Calculated properties

At the ωB97M(2)//PBE0-D3(BJ) level, the gas-phase reaction Sr(OMe)2 → Sr(OMe) + OMe (remark: not checked against measurements) shows a bond dissociation enthalpy at 298 K of 369.1 kJ/mol.
At the RPBE//r2SCAN+rVV10 level, the etch step (*Ge)2GeCl2 + Cl(g) → (*Ge)GeCl3 + *Ge• (Cl• breaking the Ge-Ge back bond; once the site has reacted with 1 Cl2) on Cl-terminated Ge(100)-(2×1), one Cl per dimer atom (1.28 nm² slab cell) (remark: r2SCAN+rVV10 missed its lab check on barriers; includes the strain of a crowded layer; semilocal DFT tends to lower or remove radicals' barriers; the path was followed in a higher electronic state; without the halogen atom's spin-orbit coupling) shows a transition-state energy (relative to the separated reactants) of 0.26 eV.
According to PBEsol on HSE06 geometries, V_Hf in monoclinic ZrHfO₄ [Pc, No. 7] (polar orthorhombic phase, Hf and Zr in alternate (001) planes, charge -1, spin 1/2, about C1 symmetry, nucleus: Zr with 7 O at 2.04 to 2.29 Å, 5.12 Å from the atom with the most spin) (remark: the state is in doubt; the sign means little, as η is near 1) has a quadrupole coupling eQVzz/h of ⁹¹Zr of 27.0 MHz.
At the r2SCAN ΔSCF level, a Ga atom (neighbours O at 1.81, 1.83 and 1.89 Å; H at 1.65 Å; nearest metal Zn at 3.04 Å; 1.65 Å from the defect) at an O vacancy holding one H (charge +1; as H on metal; the missing O was bonded to 2 In and 1 Ga; nearest metals Ga at 1.9 Å, In at 2.0 Å, In at 2.4 Å, Ga at 3.3 Å and Zn at 3.4 Å) in a-InGaZnO₄ (cooling rate 3 K/ps) (remark: not checked against measurements; a learned potential made the glass; without the cell's charged background, about 0.2 eV higher per unit of positive charge) shows a core-level Ga 2p binding-energy shift (relative to its element's mean in the defect-free film) of 0.28 eV.
At the rev-vdW-DF2 level, Hf(NEt2)4 adsorbed on W(110), with half a layer of O in threefold hollows (2×1) (undissociated, 0.59 molecules/nm²) (remark: not checked against measurements) shows an adsorption energy (negative if bound) of -1.55 eV.
At the ωB97M-V//ωB97X-D3(BJ) level, the gas-phase protolysis SiH3N(CH3)2 + HCOOH → SiH2(N(CH3)2)(OCHO) + H2 shows a Eckart tunneling factor at the highest transition state (100 °C) of 1.5, a Eckart tunneling factor at the highest transition state (200 °C) of 1.3, a Eckart tunneling factor at the highest transition state (300 °C) of 1.2 and a Eckart tunneling factor at the highest transition state (400 °C) of 1.1.
According to r2SCAN with HSE06 band edges, Ruᵢ in diamond cubic Si [Fd-3m, No. 227] (remark: a lower state may be missing; such peaks were too low in GaN) has an emission peak if radiative (electron capture at charge +1) of 0.81 eV.
According to ωB97M-V//ωB97X-D3(BJ), the gas-phase dissociative ionization e⁻ + CH2(SiMe3)2 → (CH3)3SiCHSi(CH3)3⁺ (rearranged) + H + 2 e⁻ (parent molecule: bis(trimethylsilyl)methane) (remark: not checked against measurements) has a thermochemical threshold energy at 0 K of 10.16 eV.
At the optB88-vdW//rev-vdW-DF2 level, CCHCHCCHC* → CCHCHC* + CHC* on Co(0001) (remark: not checked against measurements) shows a reaction energy (each species adsorbed separately) of 0.05 eV.
At the ωB97M(2)//PBE0-D3(BJ) level, the gas-phase reaction Ga(C5Me5) → Ga + C5Me5 (remark: not checked against measurements) shows a bond dissociation enthalpy at 298 K of 339.6 kJ/mol.
At the rev-vdW-DF2 level, the bond scission of adsorbed CH₃NC(CH₂)NCH₂ that gives CH₃NC(CH₂)N* and CH₂* on the Si-terminated (111) surface of NiSi₂ (remark: this method missed its lab check) shows an activation barrier from the adsorbed reactant of 1.03 eV.
According to transition-state theory on r2SCAN-D4//PBE0-D3(BJ), the gas-phase reaction SnH3(OiPr) → SnH4 + Me2CO (remark: not checked against measurements) has a log10 of the high-pressure rate constant in s⁻¹ (200 °C) of -8.3, a log10 of the high-pressure rate constant in s⁻¹ (300 °C) of -4.6 and a log10 of the high-pressure rate constant in s⁻¹ (400 °C) of -2.0.
At the rev-vdW-DF2 level, Ni(acac) adsorbed on Al/Ni-terminated NiAl(110) precovered with 12.8 Al per nm² (0.94 nm² cell, acac: acetylacetonate) (remark: this method missed its lab check on clean surfaces; an adsorbed state may be short-lived; it binds differently on the clean surface) shows a change in adsorption energy from the clean surface (positive if weaker) of -1.75 eV.
At the scalar-relativistic MP2 level, an isolated pair of neutral Ti and I atoms (lowest electronic state found, relative to the separate atoms) (remark: not checked against measurements; less sure, as one determinant describes the pair poorly) shows an interaction energy (1.8 Å apart) of 5.501 eV and an interaction energy (2 Å apart) of 0.395 eV.
At the r2SCAN-D4//ωB97X-D3(BJ) level, the reaction TeO(OH)(g) → Te(OH)(g) + O(g) (remark: not checked against measurements) shows a bond dissociation energy at 0 K of 4.03 eV.
At the optB88-vdW//rev-vdW-DF2 level, the reaction Al(N(CH3)2)2(MeCp)* → Al(N(CH3)2)2* + (MeCp)* on Al/Sc-terminated Al3Sc(111) (remark: this method puts whole depositions too far uphill) shows a reaction energy (each species adsorbed separately) of -0.72 eV.
At the r2SCAN+rVV10 level, rutile TiO2 with 1 Mg for Ti and 2 Sb for Ti in 8 formula units (lowest arrangement found, stress-free, space group Imm2) (remark: not checked against measurements) shows a largest displacement of O from its ideal site of 0.09 Å.
At the DFT (r2SCAN) level, a near-interface As dangling bond back-bonded to one Al, one Ga and one In in Al2O3/As-terminated In0.5Ga0.5As(001) (1.0 Å into the In0.5Ga0.5As from interface 2, the lower As-terminated (001) face of In0.5Ga0.5As against Al2O3, total charge 0, reaction: As-H + H′2 → As-H′ + HH′) (remark: one path at one site in one model; an end point may not be fully relaxed; not checked against measurements) shows a reaction energy (final less initial state) of 0.00 eV.
At the TASK level, tetragonal Pd₂YSi₂ [I4/mmm, No. 139] (remark: not checked against measurements) shows a Fermi surface area summed over both spins of 27.0 Å⁻², a mean Fermi velocity of 7.80 ×10⁵ m/s and a density of states at the Fermi level of 0.376 states/(eV atom).
According to ωB97X-D3(BJ), gaseous HO2⁺ (triplet, cation of: hydroperoxyl radical) has a zero-point energy of 0.360 eV.
According to RPBE ΔSCF on r2SCAN+rVV10 geometries, a clean (110)-oriented RuO₂ surface has a core-level O 1s binding energy (interior line, in the bulk, from the Fermi level, calibrated to one measured line) of 529.54 eV.
At the r2SCAN+rVV10 level, a pseudomorphic Pd film on Ag(100) shows a biaxial misfit strain (positive if stretched) (against its own fcc (100)) of 4.8 %.
According to RPBE//rev-vdW-DF2, the ε-TaN(10-11) surface reaction Ta(CH₃O)₂N(ad) + H(ad) → Ta(CH₃O)N(ad) + CH₃OH(ad) (N termination) (remark: the saddle is only one stage's, and another may be higher; DFT didn't follow the whole path) has an activation barrier from the separately adsorbed reactants of 2.41 eV.
At the DFT (r2SCAN) level, a Zn atom (bonded to 4 O; 3.79 Å from the defect) at an O vacancy holding one H (charge +1; as H on metal; the missing O was bonded to 1 In and 4 Zn; nearest metals Zn at 1.8 Å, Zn at 2.2 Å, In at 2.2 Å, Zn at 2.6 Å and Zn at 2.7 Å) in amorphous InZnO_x (In/Zn = 1/5) (remark: such values missed their lab check; a learned potential made the glass; the sign means little, as η is near 1) shows a quadrupole coupling C_Q of ⁶⁷Zn of -18.4 MHz and a field-gradient asymmetry η of 0.95.